HfNb2CN2 (P3m1) | r2SCAN | lattice constant a 3.165 Å | lattice constant c 7.753 Å | density 9.981 g/cm³ | mean distance to the nearest neighbour 2.224 Å
TiSiO4 (Cmmm), at 5 GPa | MACE-MPA-0 (machine-learned potential) | bulk modulus 274 GPa
anhydrite II (CaSO4) | AM05 | mean electron mass 0.53 electron masses
Al3GaSe6 (R3) | PBE | volume 21.3 Å³ per atom